HSE06 run on Sc substituting for Hf near the a-HfO2/a-SiO2 interface, 0.0 Å into the amorphous HfO2 from interface 2, at a site bonded to 7 O (remark: one site in one model; shallow levels aren't counted; a charge that is stable in HSE06 wasn't tried in r2SCAN) finished: energetically favored charge state with the Fermi level at the top of the valence band of amorphous HfO2 = 1 e, stable charge q with the Fermi energy at the amorphous HfO2 conduction-band edge = -1 e
BEEF-vdW on rescaled rev-vdW-DF2 geometries run on Sb substituting for one Mo atom at a depth of 2.5 Å in Mo(111) (remark: the same calculation in rev-vdW-DF2 missed its lab check on pure metals) finished: formation energy of substitutional Sb at the Mo site relative to SbH3(g) − 3/2 H2(g) and Mo(s) = 0.03 eV, segregation energy E_seg with respect to the same type of site at a depth of 5.2 Å (negative if this site is favoured) = 0.26 eV
r²SCAN run on hexagonal AlN (space group P63mc, #186), (10-10) cleavage through a layer of substitutional C on N sites, wurtzite structure, 1.62 C per nm² or 1 per 4 primitive cells of the plane, neutral cell, cut between atomic planes 1.79 Å apart, with Al and N outermost on both sides, with C on the relaxed surface after cleaving (remark: may depend on the slab's thickness; may be a surface state) finished: ionization energy from the highest occupied level of the C-containing surface = 5.15 eV
r²SCAN ΔSCF on r²SCAN+rVV10 geometries run on Ru(0001), with a quarter layer of O in hcp hollows (2×2), C atom (bonded to 3 H and C; one of 6 alike) of intact adsorbed 2,2,6,6-tetramethyl-3,5-heptanedione (enol), coverage 0.57 per nm² (remark: its lab check passed, but had no case like this) finished: binding energy of the C 1s photoemission line (zero at the Fermi level, calibrated using one measured line) = 284.85 eV
HSE06 run on wurtzite ZnO (space group P63mc), Cu on Zn's site next to a vacancy of Zn, net spin 4 μB at charge +1 and 3 μB at charge 0 (remark: the spin is unsure) finished: mass-weighted displacement ΔQ between charge states +1 and 0 = 2.62 amu^½ Å, maximum displacement of any atom between the q = +1 and q = 0 geometries = 0.19 angstrom
ωB97X-D3(BJ) run on the gas-phase oxidative addition Ru(CH2CHCH2)2 + HCl → RuH(CH2CHCH2)2Cl (remark: a species has a lower, rearranged form) finished: ΔS of reaction at 1 bar and 298 K = -146.0 J/(mol K), reaction zero-point energy change ΔE_ZPE = 17.2 kJ mol⁻¹
rev-vdW-DF2 run on Al(CH3)3 adsorbate on Rh(100) finished: minimum adsorbate–surface Al–Rh distance = 2.39 angstrom, minimum adsorbate–surface C–Rh distance = 2.16 angstrom, longest aluminum-carbon bond length in the adsorbate = 2.31 angstrom
optB86b-vdW on r²SCAN geometries run on orthorhombic Ni2Si (space group Pnma, #62), Os_Ni, the lowest of the inequivalent sites (remark: not checked against measurements) finished: dissolution energy of Os with elemental bulk Os and Ni as reference states = 0.75 eV
PBEsol on HSE06 geometries run on β-Si3N4, Pb_Si, charge -1, spin 1/2, about Cs symmetry, nucleus: Si with 4 N at 1.65 to 1.76 Å, 3.04 Å from the atom with the most spin, mean of 2 alike (remark: this charge is never the stable one) finished: spin density integrated over the atom's Voronoi cell = 0.005 electrons
r²SCAN run on a-Ga-Zn-O (cation ratio Ga:Zn = 1:1), O atom (bonded to 1 Ga and 3 Zn; 2.71 Å from the defect) at interstitial H (charge +1; as a hydroxyl; nearest metals Zn at 2.5 Å, Ga at 2.5 Å, Zn at 2.5 Å, Zn at 2.6 Å and Ga at 2.8 Å) (remark: such values missed their lab check; a learned potential made the glass; includes a lasting rearrangement of the glass) finished: NQCC C_Q for ¹⁷O = -2.44 MHz, asymmetry ηQ of the quadrupole coupling tensor = 0.81
RPBE run on Mg substitution for Ti at the (113) TB of C54 TiSi2, one solute atom per 0.72 nm², with a the shortest axis and c the longest (remark: not checked against measurements) finished: ΔE_seg for the lowest-energy segregation site, bulk TiSi2 substitutional reference (negative = attractive) = -1.24 eV
PBE0-D3(BJ) on r²SCAN+rVV10 geometries run on amorphous ZrSiO4, one N2 molecule (remark: not checked against measurements; a learned potential made the glass; in some cells what the saddle joins is unconfirmed, or the barrier is only a lower bound for its path) finished: median percolation barrier for permeation through 5 glass cells, each measured from the free gas = 2.36 eV, overall diffusion barrier along the optimal minimum-energy path (MEP) through the glass, referenced to the lowest-energy site (5-cell median) = 2.20 eV
r²SCAN run on zinc-blende AlAs (space group F-43m), Ti on Al's site, net spin 1 μB at charge 0 and 2 μB at charge -1 (remark: such values missed their lab check) finished: E_rel (q = 0, from the q = -1 geometry) = 0.11 eV, Huang–Rhys factor in charge state 0, starting from the geometry of charge state -1 = 4.0, accepting-mode phonon energy ħΩ for charge state 0, along the 0/-1 configuration coordinate = 25 meV, E_rel (q = -1, from the q = 0 geometry) = 0.11 eV, Huang–Rhys factor in charge state -1, starting from the geometry of charge state 0 = 3.9, accepting-mode phonon energy ħΩ for charge state -1, along the 0/-1 configuration coordinate = 25 meV
RPBE run on cubic BAs (space group F-43m, #216), in shear on (110) along [1-10], other stresses relaxed finished: true shear stress at a shear strain of 1.4% = 1.41 GPa, true shear stress at a shear strain of 3.5% = 3.50 GPa, true shear stress at a shear strain of 7% = 6.92 GPa, true shear stress at a shear strain of 10.5% = 10.2 GPa, true shear stress at a shear strain of 14% = 13.2 GPa, true shear stress at a shear strain of 17.5% = 15.6 GPa
transition-state theory on HSE06//r²SCAN+rVV10 with r²SCAN+rVV10's prefactor run on adsorbed S monomer on ML 1T-ZrS2 (remark: the same calculation in r2SCAN+rVV10 missed its lab check on barriers) finished: jump rate per path along the easiest diffusion direction at 25 °C = 36 s⁻¹, jump rate per path along the easiest diffusion direction at 100 °C = 7300 s⁻¹, jump rate per path along the easiest diffusion direction at 250 °C = 3.1e+06 s⁻¹, jump rate per path along the easiest diffusion direction at 400 °C = 8.9e+07 s⁻¹
r²SCAN+rVV10 run on Ruddlesden-Popper Sr5Ti4O13 with 1 Ca for Sr in 2 formula units, stress-free, space group P1 (remark: not checked against measurements) finished: average Sr bond length = 2.707 angstrom, minimum Sr bond distance d_min = 2.425 angstrom, Sr-site ECoN = 10.6, maximum strontium offset with respect to its site in the ideal structure = 0.05 angstrom, average Ca bond length = 2.520 angstrom, minimum Ca bond distance d_min = 2.415 angstrom
r²SCAN run on h-BN (space group P63/mmc, #194), N_B, net spin 0 μB at charge 0 and 1 μB at charge -1 (remark: the same atoms are lower as another defect; such values missed their lab check) finished: E_rel (q = 0, from the q = -1 geometry) = 2.00 eV
r²SCAN+rVV10 run on SiO2(101) (α-cristobalite, 4.9 single silanols/nm²), band of the rock of CH3 bonded to N (mixed with the antisymmetric N-C stretch of CH3 bonded to N; the 3rd highest in wavenumber of 3 such; 6 modes per cell) at the reacting site after the step La-O-H* + Hf(NMe2)4 → La-O-Hf(NMe2)3* + HNMe2 (earlier: LaCp3 binds at O-H and loses Cp as CpH, then H2O replaces the grafted group's Cp with OH, releasing CpH (twice)), 1.6 nm² cell (remark: such values missed their lab check in r2SCAN+rVV10; other bonds also changed, which the equation doesn't show; the product may have lower forms) finished: harmonic freq. (intensity-weighted avg.) = 1080 1/cm, harmonic band position after H → D exchange = 833 1/cm
HSE06-D3(BJ)//r²SCAN+rVV10 run on clean m-HfO2(001), etch step *HfCl + HCl(g) → *HfCl-Cl + H (on 1 O), where Cl is shared with Hf (HCl splitting its H-Cl bond; once the site has reacted with 1 HCl), 1.06 nm² cell (remark: not checked against measurements; the surface is metastable, as it has a lower form) finished: Ea from the adsorbed state = 0.09 eV, ETS relative to the separated reactants = -0.21 eV, barrier height for the reverse reaction = 0.91 eV, overall energy barrier (largest energy rise from any state to any later state) = 0.09 eV
r²SCAN with HSE06 band edges run on orthorhombic Si2CN4 (space group Aea2, #41), Cu_i (remark: a lower state may be missing; less sure for a partly filled d or f shell; the host's gap may be too narrow) finished: (+2/+1) charge transition level above the VBM = 0.50 eV, (+2/+1) charge transition level below the CBM = 5.27 eV, (+1/−1) charge transition level above the VBM = 3.63 eV, (+1/−1) charge transition level below the CBM = 2.14 eV
r²SCAN run on hexagonal La2O3, Pt_i (remark: this charge state isn't settled) finished: dNN(Pt–La) at q = -2 = 2.66 angstrom
r²SCAN on HSE06 geometries run on ordered Hf0.5Zr0.5O2 (space group Pc, #7), F_O–C_O complex, polar orthorhombic phase, Hf and Zr in alternate (001) planes, charge -2, spin 1/2, on the O site with 1 Hf and 2 Zr at a mean 2.11 Å and the O site with 2 Hf and 2 Zr at a mean 2.19 Å, about C1 symmetry, nucleus: Hf with 7 O at 2.05 to 2.26 Å, 3.23 Å from the atom with the most spin (remark: hardly checked against measurements for such a metal; the isotropic part lacks core polarization) finished: isotropic hyperfine coupling constant of ¹⁷⁷Hf = -13.2 MHz, dipolar ¹⁷⁷Hf hyperfine coupling constant T (A∥ = a_iso + 2T) = 2.60 MHz
r²SCAN ΔSCF run on beta-Ga2O3 (space group C2/m), Pt on Ga's site, charge -1, on the Ga site with 6 O at 1.94 to 2.07 Å, atom: Pt with 5 O at 2.02 to 2.61 Å, part of the defect (remark: such values missed their lab check, which had only other elements) finished: Pt 4f core-level binding energy shift relative to substitutional Pt on the Ga site in charge state +1 = -4.12 eV, Pt 4f initial-state CLS vs. Pt_Ga (q = +1) = -4.47 eV, Pt 4f XPS shift due to final-state effects (referenced to platinum substituting for gallium in the +1 charge state) = 0.35 eV
r²SCAN+rVV10//rev-vdW-DF2 run on reaction IrCp(CO)2* + O* → Ir(CO)2* + cyclo[CH(O)CHCHCHCH]* on Ir(100) (remark: this method puts whole depositions too far uphill; an adsorbate's ring lies on the surface, and has nearly left its metal) finished: surface reaction energy ΔE, each adsorbate in its own cell = 0.08 eV
rev-vdW-DF2 run on saddle point for F migration into the Sc-terminated (010) surface of ScSi, axes c < a < b, the most weakly bound atom of an adsorbed layer of 10.3 F atoms/nm² (6 per cell), with the others left on the surface, between its most stable site up to 2.15 Å deep and that 2.15 to 4.3 Å deep (remark: a whole plane shifted sideways, so it may depend on the slab's size; the saddle leads to a state with a displaced host atom; the saddle leads to a state with another adatom moved) finished: lower transverse-mode frequency of fluorine in the rigid-lattice approximation = 308 1/cm, frequency ν of the stiffer of the two F vibrations perpendicular to the diffusion path, host held fixed = 380 1/cm
CCSD(T)//ωB97X-D3(BJ) run on gas-phase ligand-exchange reaction AlH(CH3)2 + GeH4 → AlH2(CH3) + GeH3CH3 (remark: not checked against measurements; its basis overbinds saddles with such heavy atoms, so the barrier is probably too low) finished: activation enthalpy at 298 K relative to the separated reactants on the singlet surface = 114.5 kJ mol⁻¹
PBEsol + Kubo-Greenwood run on orthorhombic Co2Si (space group Pnma, #62), O atoms dispersed at random in the lattice interstices, 12.0 per 100 lattice sites, begun with parallel moments, atoms at rest, averaged over directions, two spin channels in parallel (remark: not checked against measurements; may be somewhat high, as the method gives the perfect crystal a resistivity too; spin mixing could raise it; the host has few or slow carriers, so it may be off severalfold; any ferromagnetism of this host is weak, and may not be real) finished: electrical resistivity in the T → 0 limit = 198 μΩ-cm, residual resistivity per unit defect concentration = 17 μΩ cm per % of sites
harmonic transition-state theory on r²SCAN+rVV10//rev-vdW-DF2 run on the reaction Ru(CO)* → Ru* + CO* on Al-terminated RuAl(100) precovered with 16.7 O per nm², 1.07 nm² cell (remark: the same calculation in rev-vdW-DF2 missed its lab check on clean surfaces' barriers; the surface itself rearranges; the layer rearranges into a lower form than its reference; the layer has a lower arrangement that the search missed; may include the slab's own magnetism; counts from the reactant's rearranged layer; the top may be too high, as its layer is in a higher form than the reactant's; only an estimate, as no saddle converged; may be too fast, as any rise to the separated fragments isn't counted) finished: log10(k1/s⁻¹), forward step, T = 200 °C = -1.3, log10(k1/s⁻¹), forward step, T = 300 °C = 1.2, log10(k1/s⁻¹), forward step, T = 400 °C = 3.0
r²SCAN+rVV10 run on amorphous InGaZnO4 with 6.9 OH groups/nm², C atom (bonded to 3 H and N; C-N 1.46 Å; one of 2 alike) of intact adsorbed Hf(NEtMe)4, coverage 0.43 per nm² (remark: one small patch, and a learned potential made the glass; the surface is metastable, as it has a lower form; at best metastable, as a reacted form is lower) finished: shortest C-H bond distance = 1.09 angstrom, maximum bond distance r_max(C–H) = 1.10 angstrom, z − z(top heavy atom of the adsorbate-free surface) = 0.0 angstrom
r²SCAN run on interstitial H near the interface of SiO2 on Si(001) (model 3), 1.3 Å into the amorphous SiO2 from interface 1, bonded to 1 Si at charge +1, bonded to 1 Si at charge -1, Fermi level at the VBM of Si, against H2 molecules (remark: one site in one model; its rebonding leaves an atom further out short of a bond; the H stays a proton, with its electrons on the stack's own atoms; not checked against measurements) finished: ΔHf (q = 0) = 1.00 eV
PBEsol with a finer k-mesh on r²SCAN+rVV10 geometries run on hexagonal wurtzite Al0.67Sc0.33N(0001) slab between the Ti-terminated (111) surfaces of two TiN electrodes shorted together, 8 cation planes thick, ordered alloy with zigzag chains of the rarer cation, rock-salt TiN strained to fit the film, abrupt single-domain model, with Pt in place of the metal of the electrode's first plane at its top interface, polarized away from the top interface (remark: the same calculation in HSE06 missed its lab check; the electrode is strained by up to 5.6%; an electrode reconstructed) finished: φBn at the interface where P points from the electrode into the film = 1.42 eV, electron Schottky barrier height with polarization pointing toward the interface = 1.40 eV, hole Schottky barrier height with polarization pointing away from the interface = 1.41 eV, hole SBH at the interface on the head side of the polarization vector = 1.43 eV
r²SCAN run on hexagonal Ge3N4 (space group P63/m, #176), β-Si3N4-type structure, in tension along [10-10], other stresses relaxed finished: smallest Christoffel matrix eigenvalue ρv² over all directions at 20% tensile strain = 29.5 GPa